Calculated properties

formula; case; method; remark; result
CCH2CH2CH(O)CHC(ads) → CCHCH2CH(O)CHC(ads) + H(ads) on the W(110) surface; -; rev-vdW-DF2; this method missed its lab check; reaction barrier measured from the adsorbed reactant 0.38 eV
gaseous HfCp2H2⁻; doublet, anion of: bis(cyclopentadienyl)dihydridohafnium; ωB97X-D3(BJ); -; ∠H–Hf–H 89 deg
hydroxylated monoclinic HfO2(-111), with 2.3 terminal OH and 2.3 bridging OH per nm²; "C atom (in C2H5Zn; bonded to 2 H, C and Zn) of the adsorbed product of the step O-H* + ZnEt2 → O-ZnEt* + C2H6, coverage 0.76 per nm²"; r2SCAN on r2SCAN+rVV10 geometries; the product may have lower forms; "ground-state QTAIM charge of C -0.24 e; net Bader charge of the core-ionized carbon atom, core-hole charge included -1.13 e; Bader electrons gained by the adsorbate upon core-hole creation (overestimates the charge transfer) 0.17"
protolytic ligand substitution of MoCl4(g) with CH3CH(CH3)OH(g) that produces Mo(CH3CH(CH3)O)Cl3(g) and releases HCl(g); -; ωB97M-V//ωB97X-D3(BJ); -; "Eckart tunnelling correction κ for the highest-energy TS at 100 °C 1; Eckart tunnelling correction κ for the highest-energy TS at 200 °C 1; Eckart tunnelling correction κ for the highest-energy TS at 300 °C 1; Eckart tunnelling correction κ for the highest-energy TS at 400 °C 1"
reaction Ti(CH3CH(CH3)O)4(NH)* → Ti(CH3CH(CH3)OH)(CH3CH(CH3)O)3N* on N/Ti-terminated TiN(100); -; harmonic transition-state theory on optB88-vdW//rev-vdW-DF2; the same calculation in rev-vdW-DF2 missed its lab check on barriers; "log10(k_f/s⁻¹) at 200 °C -1.9; log10(k_f/s⁻¹) at 300 °C 0.6; log10(k_f/s⁻¹) at 400 °C 2.4; base-10 logarithm of the reverse reaction rate constant in s⁻¹ at 300 °C 11.9"
gas-phase EI fragmentation pathway FeI(CO)3 + e⁻ → [FeI(CO)2]⁺ + CO + 2e⁻; -; B2GP-PLYP-D3(BJ)//ωB97X-D3(BJ); "not checked against measurements; a ground state's spin is unsure"; thermochemical threshold at 0 K 9.37 eV
gaseous Ta(NH2)4⁺; singlet, cation of: tetraamidotantalum; ωB97X-D3(BJ); -; "Hirshfeld atomic charge of Ta 0.94 e; Hirshfeld partial charge of each amido group 0.02 e"
B1 magnesia; Na in an interstitial position (Na_i); DFT-r2SCAN; -; Bader charge on Na for defect charge state q = +1 0.76 e
gas-phase electron-impact dissociative ionization e + WF2Cl3 → WF2Cl2⁺ + Cl + 2e; -; ωB97M-V//ωB97X-D3(BJ); not checked against measurements; thermochemical threshold at 0 K 11.58 eV
the third intermediate in the aqueous cleavage of the Si-N bond of Si(OH)3-NH2 (a cluster model of silicon nitride) by NH2O⁻; "3 further explicit waters, etchant at 1 mol/L, associative path; at this point: adduct"; B3LYP-D4/C-PCM; -; length of the Si–N bond to the leaving group 2.034 Å
model SiOCH: methylated a-SiO2, 2.8 Si-CH3 nm⁻², 1.4 OH nm⁻²; "reaction BuCHCH2 → C6H12(CH3)* (in which the surface's Si-C bond parts, with what it took from the surface in brackets; BuCHCH2 = 1-hexene), 1.45 nm² supercell"; rev-vdW-DF2//r2SCAN+rVV10; "r2SCAN+rVV10 missed its lab check on barriers; one patch of a glass that a learned potential made; the slab may have a lower form"; "reaction barrier from the adsorbed state 3.51 eV; energy of the transition state with respect to the separated reactants 2.88 eV"
TaCl5* + AlI3* → AlClI3* + TaCl4* step on the (110) surface of Al3Ta with Al termination; -; RPBE//rev-vdW-DF2; "this method puts whole depositions too far uphill; a bond is so stretched that an adsorbate may be little more than its pieces; the program warned about an electronic state"; energy change of the surface reaction, each species adsorbed on its own -0.18 eV
titanium-doped Hf0.5Zr0.5O2 in the polar Pca2_1 phase, Ti on 6.25% of cation sites; film orientation (111), 0% biaxial strain, Hf15Zr15Ti2O64 simulation cell, one quasi-random structure; r2SCAN+rVV10; -; "mean atomic charge of Ti from Bader analysis 2.36 e; mean atomic charge of Hf from Bader analysis 2.73 e; mean atomic charge of Zr from Bader analysis 2.69 e; mean atomic charge of O from Bader analysis -1.34 e"
Se_P in single-layer phosphorene without substrate; -; DFT-HSE06; such sites, shapes and spins missed their lab check; "total spin moment, charge state +1 0.0 Bohr magnetons; d_NN(Se–P), q = +1 2.32 Å; Bader charge of Se for the defect in charge state +1 -0.17 e; total spin moment, charge state 0 1 Bohr magnetons; d_NN(Se–P), q = 0 2.29 Å; Bader charge of Se for the defect in charge state 0 -0.25 e"
gaseous Rh(C5Me5)(CO); name: carbonyl(pentamethylcyclopentadienyl)rhodium; binary-encounter-Bethe (BEB) theory on Hartree-Fock orbitals with an ωB97M-V threshold; "not checked against measurements; Hartree-Fock's electronic state may differ from DFT's; a ground state's spin is unsure"; "electron-impact ionization rate constant (Maxwellian EEDF, T_e = 2 eV) 1.9e-15 m³/s; electron-impact ionization rate constant (Maxwellian EEDF, T_e = 3 eV) 9.5e-15 m³/s; electron-impact ionization rate constant (Maxwellian EEDF, T_e = 5 eV) 4.8e-14 m³/s; electron-impact ionization rate constant (Maxwellian EEDF, T_e = 10 eV) 2.2e-13 m³/s"
Si–C bond-breaking reaction of Si(OH)2F-CH2SiH3 (a cluster modeling SiC or SiCO) with HF2⁻ in water; associative attack at 1 molar etchant, with 3 more water molecules included explicitly; LC-ωPBE-D3(BJ)/SMD//B3LYP-D4; this method missed its lab check; "Gibbs free energy barrier at 25 °C (largest rise from the reactants or any preceding minimum) 143.1 kJ mol⁻¹; log₁₀(k_TST/s⁻¹) per bond (25 °C, [etchant] = 1 M) -12.3"